Relaxed structures from a DFT study of these cases:
- interstitial S in Ru (P63/mmc)
- a neutral Ru vacancy in Ru (P63/mmc)
- S trapped at a vacancy in Ru (P63/mmc)
- S migration by the interstitial mechanism in Ru (P63/mmc)

They can include metastable forms, forms that only their symmetry keeps from distorting, and reference structures, such as a clean host or a free molecule. Many lattices were held, and may come from another functional. Learned potentials proposed many of the starting structures, and made any amorphous part.

A supercell (96 Ru and 1 S atoms), relaxed in r2SCAN:
97
Lattice="10.8188 0 0 -5.4094 9.3694 0 0 0 12.783" pbc="T T T"
Ru -0.04 1.585 1.041
Ru 5.449 1.584 1.041
Ru 2.704 1.788 0.956
Ru -2.705 6.2 1.041
Ru -4.254 8.475 0.957
Ru -1.156 8.475 0.958
Ru 8.114 1.556 1.063
Ru -1.348 3.906 1.063
Ru 1.356 3.92 1.062
Ru 4.054 3.92 1.062
Ru 6.757 3.906 1.063
Ru 0.016 6.241 1.063
Ru 2.705 6.246 1.063
Ru 5.393 6.241 1.063
Ru 1.365 8.578 1.063
Ru 4.044 8.578 1.063
S 2.705 0.001 2.116
Ru 6.771 0.792 3.201
Ru 9.457 0.792 3.2
Ru -0.014 3.126 3.2
Ru 5.424 3.126 3.2
Ru 8.114 3.123 3.199
Ru 2.705 3.169 3.222
Ru -1.357 5.452 3.2
Ru 1.348 5.463 3.201
Ru 4.061 5.463 3.201
Ru 6.766 5.451 3.2
Ru 0.04 7.785 3.223
Ru 2.705 7.812 3.201
Ru 5.369 7.785 3.222
Ru 1.166 0.888 3.305
Ru 4.243 0.888 3.305
Ru -2.705 7.593 3.303
Ru 8.114 1.563 5.34
Ru -1.353 3.903 5.339
Ru 1.349 3.912 5.336
Ru 4.06 3.912 5.336
Ru 6.763 3.903 5.339
Ru 0.005 6.239 5.336
Ru 2.705 6.247 5.316
Ru 5.404 6.239 5.336
Ru 1.361 8.588 5.336
Ru 4.048 8.588 5.336
Ru -0.032 1.581 5.397
Ru 2.705 1.576 5.362
Ru 5.441 1.58 5.397
Ru -2.705 6.21 5.396
Ru -4.069 8.582 5.362
Ru -1.34 8.582 5.361
Ru 1.35 0.782 7.463
Ru 4.059 0.782 7.463
Ru 6.771 0.78 7.466
Ru 9.457 0.78 7.466
Ru -0.004 3.132 7.466
Ru 2.705 3.132 7.458
Ru 5.413 3.132 7.466
Ru 8.114 3.123 7.462
Ru -1.347 5.458 7.466
Ru 1.355 5.467 7.455
Ru 4.054 5.467 7.455
Ru 6.756 5.458 7.466
Ru -2.705 7.806 7.463
Ru 0.007 7.804 7.458
Ru 2.705 7.805 7.455
Ru 5.402 7.804 7.458
Ru -0.007 1.566 9.589
Ru 2.705 1.564 9.583
Ru 5.417 1.566 9.589
Ru 8.114 1.565 9.59
Ru -1.356 3.902 9.59
Ru 1.346 3.912 9.579
Ru 4.064 3.912 9.579
Ru 6.765 3.902 9.59
Ru -2.705 6.238 9.589
Ru 0.003 6.237 9.579
Ru 2.705 6.247 9.582
Ru 5.406 6.237 9.579
Ru -4.059 8.588 9.583
Ru -1.351 8.588 9.583
Ru 1.362 8.591 9.579
Ru 4.047 8.591 9.579
Ru 2.705 3.162 11.647
Ru 0.033 7.789 11.648
Ru 5.376 7.789 11.648
Ru 1.34 0.788 11.684
Ru 4.069 0.788 11.684
Ru 6.77 0.782 11.71
Ru 9.458 0.782 11.71
Ru -0.005 3.13 11.71
Ru 5.415 3.13 11.71
Ru 8.114 3.123 11.73
Ru -1.349 5.458 11.71
Ru 1.353 5.466 11.705
Ru 4.056 5.466 11.705
Ru 6.758 5.458 11.71
Ru -2.705 7.794 11.685
Ru 2.705 7.806 11.705

A supercell (95 Ru and 1 S atoms), relaxed in r2SCAN:
96
Lattice="10.8188 0 0 -5.4094 9.3694 0 0 0 12.783" pbc="T T T"
Ru 8.075 1.563 1.048
Ru 4.038 8.555 1.048
Ru 2.739 1.564 1.057
Ru 5.43 1.561 1.064
Ru -1.394 3.94 1.057
Ru 1.369 3.932 1.057
Ru 4.052 3.901 1.06
Ru 6.76 3.903 1.06
Ru 0.001 6.242 1.062
Ru 5.408 6.246 1.06
Ru -2.698 6.251 1.064
Ru 2.714 6.264 1.064
Ru -4.047 8.534 1.057
Ru -1.356 8.591 1.062
Ru 1.351 8.588 1.062
S 0.307 1.741 1.396
Ru 1.395 0.76 3.222
Ru 4.069 0.786 3.199
Ru 6.771 0.78 3.196
Ru 9.474 0.786 3.173
Ru 2.717 3.131 3.206
Ru 5.414 3.128 3.195
Ru 8.113 3.123 3.19
Ru 0.002 3.172 3.223
Ru -1.348 5.466 3.2
Ru 1.362 5.474 3.199
Ru 4.063 5.468 3.196
Ru 6.765 5.468 3.199
Ru -2.703 7.812 3.2
Ru 0 7.808 3.196
Ru 2.708 7.816 3.196
Ru 5.409 7.808 3.19
Ru 0.002 1.563 5.33
Ru 2.717 1.567 5.334
Ru 5.416 1.565 5.328
Ru 8.123 1.566 5.311
Ru -1.36 3.911 5.334
Ru 1.363 3.913 5.334
Ru 4.057 3.905 5.33
Ru 6.767 3.902 5.325
Ru -2.7 6.25 5.33
Ru 0.004 6.25 5.325
Ru 2.71 6.251 5.328
Ru 5.41 6.253 5.325
Ru -4.056 8.58 5.334
Ru -1.348 8.591 5.325
Ru 1.355 8.591 5.321
Ru 4.065 8.595 5.311
Ru 6.764 0.783 7.449
Ru 2.707 7.81 7.449
Ru 1.354 0.778 7.457
Ru 4.061 0.781 7.455
Ru 9.465 0.78 7.454
Ru -0.001 3.127 7.456
Ru 2.703 3.123 7.467
Ru 5.411 3.126 7.453
Ru 8.116 3.12 7.463
Ru -1.352 5.469 7.454
Ru 1.354 5.47 7.454
Ru 4.06 5.466 7.453
Ru 6.762 5.466 7.454
Ru -2.702 7.807 7.455
Ru 0 7.808 7.455
Ru 5.407 7.812 7.463
Ru -0.005 1.559 9.597
Ru 2.704 1.558 9.583
Ru 5.407 1.561 9.581
Ru 8.108 1.56 9.58
Ru -1.353 3.905 9.59
Ru 1.349 3.905 9.582
Ru 4.053 3.902 9.583
Ru 6.762 3.901 9.585
Ru -2.705 6.246 9.582
Ru -0.001 6.245 9.587
Ru 2.703 6.246 9.58
Ru 5.407 6.248 9.585
Ru -4.057 8.587 9.59
Ru -1.355 8.589 9.587
Ru 1.35 8.588 9.582
Ru 4.052 8.585 9.58
Ru 1.333 0.772 11.692
Ru 4.06 0.784 11.714
Ru 6.752 0.776 11.707
Ru 9.46 0.778 11.686
Ru -0.017 3.111 11.692
Ru 2.697 3.119 11.709
Ru 5.406 3.123 11.709
Ru 8.114 3.117 11.717
Ru -1.357 5.468 11.712
Ru 1.356 5.467 11.714
Ru 4.055 5.462 11.709
Ru 6.759 5.464 11.71
Ru -2.706 7.803 11.712
Ru -0.004 7.806 11.714
Ru 2.695 7.802 11.707
Ru 5.403 7.811 11.717
